Calculated properties

r²SCAN+rVV10 gives Au4InSb3 (P-6m2) a formation energy per atom of -0.1 eV/atom.
DFT-r2SCAN gives Ca2LaRuO6 (Pc) a formation energy per atom of -2.7 eV/atom.
DFT-r2SCAN gives Ir5Sn7 (I4mm) a formation energy per atom of -0.3 eV/atom.
r²SCAN+rVV10 predicts that NdBrF2 (R-3m) has a formation energy per atom of -3.8 eV/atom.